GGA-PBEsol predicts that ZrTiFe2Ir2Ga2 (No. 23) has a density of states within about 0.4 eV of the Fermi level of 0.411 states/eV per atom and an energy relative to the P-4m2 order with 100% unlike pairs of 69.69 meV/atom.

GGA-PBEsol gives ordered Hf0.75Ti0.25Pd3 (No. 164) a density of states within about 0.4 eV of the Fermi level of 0.237 states/eV per atom.

GGA-PBEsol gives MoMnPt4Al2 (P4mm) (remark: doubtful: the average over energy may be far from the value at the Fermi level itself, and can even change the other way) a density of states within about 0.4 eV of the Fermi level of 0.793 states/eV per atom.

GGA-PBEsol predicts that WSn3S4Se4 (No. 160) has a density of states within about 0.4 eV of the Fermi level of 0.431 states/eV per atom.

WC gives LaPdMnGe2 (No. 119) (spins 120° spiral) a density of states within about 0.4 eV of the Fermi level of 0.545 states/eV per atom and a largest spin moment on one atom of 3.168 μB.

r²SCAN gives Zr4Pt4SiGe3 (Pm) a density of states within about 0.4 eV of the Fermi level of 0.241 states/eV per atom, a shear modulus (Hill average) of 93.13 GPa, a Young's modulus (Hill average) of 239.1 GPa, a Poisson's ratio (Hill average) of 0.284, a longitudinal speed of sound in a polycrystal of 5.210 km/s and a transverse speed of sound in a polycrystal of 2.863 km/s.

rev-vdW-DF2 gives SnW3Se8 (Imm2) a density of states within about 0.4 eV of the Fermi level of 0.244 states/eV per atom.

vdW-DF2 gives ReW3S7Te (No. 156) (remark: doubtful) a density of states within about 0.4 eV of the Fermi level of 0.288 states/eV per atom and a largest spin moment on one atom of 0.001 μB.

r2SCAN+SOC predicts that MgLu2B6 (No. 191) (P6/mmm order with 67% unlike pairs) has a density of states within about 0.4 eV of the Fermi level of 0.227 states/eV per atom.

r²SCAN gives YZrTiNi9 (No. 160) (+2% biaxial strain in the (0001) plane, other dimensions held) a density of states within about 0.4 eV of the Fermi level of 1.077 states/eV per atom, an energy relative to the unstrained cell of 13.16 meV/atom and a mean in-plane stress, positive in tension of 7.612 GPa.

r²SCAN gives Mn3Fe2Co3 (No. 25) (remark: doubtful) a density of states within about 0.4 eV of the Fermi level of 0.826 states/eV per atom, a spin polarisation near the Fermi level of 4.57 % and a largest spin moment on one atom of 2.845 μB.

optB88-vdW predicts that Zr5NbC5 (No. 12) (+0.75% uniaxial strain along [001]) has a density of states within about 0.4 eV of the Fermi level of 0.344 states/eV per atom.